SiC (P63mc), V on Si's site at the single Shockley stacking fault (4,2) on (0001), 6H polytype, Zhdanov numbers counted towards the Si face, charge +1 by HSE06 on r²SCAN geometries (remark: not checked against measurements) => dopant segregation energy at the site closest to the fault plane, taken from the side of the polar fault with the lower dopant energy, negative values meaning segregation is favored 0.030 eV, dopant segregation energy at the most favorable site near the fault, taken from the side of the polar fault with the lower dopant energy, negative values meaning segregation is favored 0.001 eV